Computed values

| compound | space group | system | functional | remark | result |
|---|---|---|---|---|---|
| β-Si3N4(0001) with 6.0 NH2 and 6.0 NH per nm² | - | band of the C-H stretch of CH3 bonded to N (mixed with the antisymmetric C-H stretch of CH3 bonded to N; the 2nd highest in wavenumber of 3 such; 3 modes per cell) at the reacting site after the step N-H* + Hf(NMe2)4 → N-Hf(NMe2)3* + HNMe2, 1.5 nm² cell | PBEsol | not checked against measurements; the product may have lower forms | out-of-plane IR intensity per cell 70 km/mol |
| gaseous Mn(allyl) | - | name: (allyl)manganese | B2GP-PLYP-D3(BJ)//ωB97X-D3(BJ) | the quintet is spin-contaminated, so the true gap may differ much | Eel(quintet) − Eel(septet) 0.41 eV |
| a-InGaZnO (In:Ga:Zn = 1:4:1) with one O atom replaced by Cl | - | at an O site originally bonded to Ga at 1.82 Å, Zn at 1.96 Å, In at 2.08 Å, Fermi level at the conduction band minimum, against ½Cl2 and ½O2 | DD-PBE0 | a learned potential made the glass; not checked against measurements; one site in one model; includes a lasting rearrangement of the glass | charged-state formation energy (q = -1) 2.68 eV |
| the aqueous cleavage of the Si-Ge bond of Si(OSiH3)(GeH3)2-GeH3 (a cluster model of SiGe under its native oxide) by HF2⁻ | - | 3 further explicit waters, etchant at 1 mol/L, associative path | r2SCAN-D4/SMD//B3LYP-D4 | this method missed its lab check | free energy of the pre-reaction complex with respect to the isolated reactants at 25 °C 32.0 kJ mol⁻¹; ΔG‡(TS1) relative to separated reactants (Si–F formation + 2 H transfers, 25 °C) 44.8 kJ mol⁻¹; Gibbs free energy at 25 °C of adduct intermediate Int1 referenced to the infinitely separated reactants 40.9 kJ mol⁻¹; G(INT2) − G(separated reactants) at 25 °C (bond broken, new group on the center) 51.7 kJ mol⁻¹; G_rel of TS3 (Si–F formation + H transfer, 25 °C, zero at isolated reactants) 55.3 kJ mol⁻¹; Gibbs energy at 25 °C of the third reaction intermediate (bond broken, new group bonded to the center) minus that of the separated reactants 45.9 kJ mol⁻¹ |
| Hf_Mo defect 4.6 Å beneath the Si-terminated hexagonal MoSi2(10-11) surface | - | - | rev-vdW-DF2 | this method missed its lab check on pure metals | substitution energy of Hf for Mo relative to bulk Hf and bulk Mo 0.16 eV |
| substitutional Nb on the W site of freestanding single-layer Janus WSSe (2H phase) | - | - | r2SCAN+rVV10 | - | favoured charge state q for EF in the middle of the gap -1 e |
| SiHCl3 on the (321) surface of molybdenum | - | - | detailed balance with unit sticking on r2SCAN+rVV10//rev-vdW-DF2 | the same calculation in rev-vdW-DF2 missed its lab check on binding energies; some starts fell apart, so it may be short-lived | lg(k_des/s⁻¹) at T = 200 °C 5.9; lg(k_des/s⁻¹) at T = 300 °C 7.6; lg(k_des/s⁻¹) at T = 400 °C 8.7 |
| the reaction Pt(MeCp)(CH3)2* → Pt(MeCp)(CH3)* + CH3* on Si-terminated PtSi(011) (axes b < a < c) | - | - | RPBE//rev-vdW-DF2 | this method puts whole depositions too far uphill | reaction energy at infinite separation of the adsorbed species -1.45 eV |
| InGaZnO4 | P2/m | vacancy of O next to a vacancy of O, Ga and Zn ordered in rows, charge +2, on the O site with 1 Zn at 1.98 Å and 3 In at 2.15 to 2.17 Å, atom: In with 4 O at 2.16 to 2.30 Å, 2.0 Å from the defect | HSE06 ΔSCF on r2SCAN geometries | such values missed their lab check, which had only other elements | ΔEB(In 3d) relative to the same site in the perfect lattice 0.62 eV; In 3d core-level binding energy shift relative to the average over In sites in the perfect crystal 0.60 eV |
| Al | Fm-3m | cleavage fracture on a (111) plane decorated with Au_Al substitutional defects, 3.63 Au per nm² or 1 per 4 primitive cells of the plane, neutral cell, cut between atomic planes 2.30 Å apart | PBEsol on rescaled r2SCAN geometries | the same calculation in r2SCAN missed its lab check | segregation energy per Au atom from the bulk to the relaxed fracture surface (negative for an embrittler) -0.17 eV; relative change in relaxed work of separation with respect to the pure crystal -4.9 % |
| single Cu adatom on the Ni(111) surface | - | - | transition-state theory on RPBE | the same calculation in r2SCAN+rVV10 missed its lab check on barriers; only a scale, as the barrier is under 3 kT | site-to-site jump frequency per path along the easiest direction at 25 °C 1.4e+11 s⁻¹; site-to-site jump frequency per path along the easiest direction at 100 °C 2.3e+11 s⁻¹; site-to-site jump frequency per path along the easiest direction at 250 °C 4.1e+11 s⁻¹; site-to-site jump frequency per path along the easiest direction at 400 °C 5.7e+11 s⁻¹ |
| reaction [Zn(C2H5O7P2)(H2O)4]⁻(aq) ⇌ [Zn(C2H4O7P2)(H2O)4]²⁻(aq) + H⁺(aq) | - | ligand, in any protonation state: 1-hydroxyethane-1,1-diphosphonate | ωB97M-V/SMD//B3LYP-D4 with 12 explicit outer waters | this method missed its lab check; the method's mean absolute error on like measurements is 1.6 log units | pKa (25 °C) 6.3; standard Gibbs free energy of reaction at 25 °C 36.0 kJ mol⁻¹ |
| an isolated pair of neutral Mg and S atoms | - | lowest electronic state found, spin-unrestricted | scalar-relativistic r2SCAN | - | 2M_S at R = 1.2 Å 0.00; 2M_S at R = 1.3 Å 0.00; 2M_S at R = 1.4 Å 0.00; 2M_S at R = 1.5 Å 0.00; 2M_S at R = 1.6 Å 0.00; 2M_S at R = 1.8 Å 0.00 |
| germanium–yttrium neutral-atom pair in isolation | - | lowest electronic state found | scalar-relativistic r2SCAN | - | energy of the next electron configuration found above the lowest at 2 Å separation 0.69 eV; energy of the next electron configuration found above the lowest at 2.2 Å separation 0.19 eV |
| α-GeTe | R3m | Mg on Ge's site, with the pure elements as reservoirs | HSE06 | not checked against measurements | formation energy for EF in the middle of the band gap -1.58 eV; favored charge state for the Fermi level at the gap center 0.00 e; defect formation energy of the 0 charge state for EF at the valence band edge -1.58 eV |
| In1 N1 | - | Hf dopant on an In site, with the pure elements as reservoirs | HSE06 | an unsure finite-size correction; a hybrid suits this metal reservoir poorly; not checked against measurements | formation energy for EF in the middle of the band gap -5.11 eV; favored charge state for the Fermi level at the gap center 1 e; defect formation energy of the +1 charge state for EF at the valence band edge -5.45 eV |
| interstitial H in a non-crystalline In-Ga-Zn mixed oxide (In:Ga:Zn = 3:1:1 by moles of metal) | - | 168-atom sample no. 8 | HISS + transition-state theory with r2SCAN prefactors | a learned potential made the glass; the activation energy is too high, to judge by measurements; the highest saddle's energy is only estimated | common logarithm of the defect's diffusion coefficient in cm² s⁻¹, charge state +1, 100 °C -21.5; common logarithm of the defect's diffusion coefficient in cm² s⁻¹, charge state +1, 200 °C -17.0; common logarithm of the defect's diffusion coefficient in cm² s⁻¹, charge state +1, 300 °C -14.1; common logarithm of the defect's diffusion coefficient in cm² s⁻¹, charge state +1, 400 °C -12.0 |
| amorphous Si2N2O with 1.7 NH2, 3.4 OH and 3.4 NH per nm² | - | surface Si atom (bonded to 3 O and N; 1.8 Å below the surface's top heavy atom) | PBEsol ΔSCF on r2SCAN+rVV10 geometries | its lab check passed, but had no case like this; one small patch, and a learned potential made the glass; the surface is metastable, as it has a lower form | Si 2p3/2 binding energy (referenced to the vacuum level, calibrated to one measured line) 107.08 eV; Si 2p3/2 BE shift from the substrate signal 0.62 eV |
| a-In-Zn-O (cation ratio In:Zn = 1:1) | - | In atom (bonded to 5 O; 3.19 Å from the defect) at an O vacancy (charge 0; the missing O was bonded to 2 In and 1 Zn; nearest metals Zn at 1.7 Å, In at 1.7 Å, In at 2.1 Å, In at 3.2 Å and In at 3.4 Å) | LAK on r2SCAN geometries | such values missed their lab check, which had only other elements; a learned potential made the glass | quadrupole coupling constant C_Q of ¹¹⁵In 267 MHz |
| a bilayer of α-In2Se3-type In2S3 (fourfold side up) on α-In2Se3-type In2S3 (fourfold side down) in AbBcA BaCcB stacking | - | sites lettered from the bottom, anions in capitals, doped by two symmetric gates, carriers at 300 K, atoms held fixed | LDA | not checked against measurements | proportion of carriers residing in layer 1 from the bottom for a total sheet hole density of 3×10¹³ cm⁻² 0.51; proportion of carriers residing in layer 2 from the bottom for a total sheet hole density of 3×10¹³ cm⁻² 0.49; proportion of carriers residing in layer 1 from the bottom for a total sheet hole density of 1×10¹³ cm⁻² 0.51; proportion of carriers residing in layer 2 from the bottom for a total sheet hole density of 1×10¹³ cm⁻² 0.49; proportion of carriers residing in layer 1 from the bottom for a total sheet hole density of 0.3×10¹³ cm⁻² 0.51; proportion of carriers residing in layer 2 from the bottom for a total sheet hole density of 0.3×10¹³ cm⁻² 0.49 |
| amorphous In-Ga-Zn oxide (In:Ga:Zn = 4:1:1) | - | O atom (bonded to 3 In and 1 Zn at 2.10 to 2.25 Å), defect-free, quenched sample 4 | r²SCAN | such values missed their lab check; a learned potential made the glass | ¹⁷O quadrupolar coupling constant C_Q 2.62 MHz; asymmetry parameter of the nuclear quadrupole interaction 0.82 |
| zinc-blende SiGe | F-43m | H–vacancy defect pair (H(i)–V(Si)), an ordered alloy, charge -1, spin 1, about C3v symmetry, nucleus: Ge with 3 Si at 2.40 to 2.43 Å and 1 H at 2.74 Å, with the most spin, mean of 3 alike | r2SCAN on HSE06 geometries | the isotropic part lacks core polarization | isotropic ⁷³Ge hyperfine constant -96.3 MHz; anisotropic ⁷³Ge hyperfine coupling constant b (A∥ = a + 2b) -6.69 MHz |
| decomposition of adsorbed Al(N(CH3)2)Br2 to adsorbed AlBr2 and N(CH3)2 fragments on the Al-terminated (110) surface of γ-TiAl | - | - | rev-vdW-DF2 | this method missed its lab check | Ea from the adsorbed reactant 0.84 eV; ETS relative to the gas-phase reactant -1.67 eV |
| near-interface Si vacancy in SiO2/Si0.75Ge0.25(001) with the Si0.75Ge0.25 strained to match Si | - | 3.3 Å into the Si0.75Ge0.25 from interface 2, at a site bonded to 1 Ge + 3 Si | HSE06 | one site in one model; the defect moves or rebonds away from this site; this method missed its lab check | a_iso (29Si, atom with the most spin, q = -1) -889.7 MHz |